Crystal; Space group; Case; Theory; Theoretical electronic band gap [eV]
tetragonal Cr3HfCN3; No. 123; -; DFT-HSE06; 0.0
ZrPd5Ga; P4/mmm; -; DFT-HSE06; 0.0
Fe5Ge; P-3m1; on the lattice of Fe5Sn; SCAN; 0.0
trigonal hafnium tin selenide (Hf2Sn3Se10); No. 164; -; M08-SO; 3.0